Calculated properties

Task: estimate the DFT (PBEsol) result for AlMo4GeC2 (P-6m2, hexagonal) (using the Nb4AlGeC2 cell parameters).
Answer: DOS near EF (about ±0.2 eV) 0.606 states/eV per atom, arithmetic mean of the Voigt and Reuss shear moduli 79.39 GPa, Young's modulus (Voigt–Reuss–Hill average) 200.8 GPa, elastic stiffness coefficient c11 243.9 GPa, elastic stiffness coefficient c12 76.79 GPa and elastic stiffness coefficient c13 97.92 GPa

Task: estimate the GFN1-xTB (tight binding) result for zirconium monosulfide (P4/nmm, tetragonal) ((110) biaxial strain, ε∥ = +3%, ε⊥ = 0).
Answer: DOS near EF (about ±0.2 eV) 4.261 states/eV per atom, average vF 0.682 10⁵ m/s, elastic strain energy 17.27 meV/atom and average in-plane stress (σxx + σyy)/2 (tensile > 0) 2.829 GPa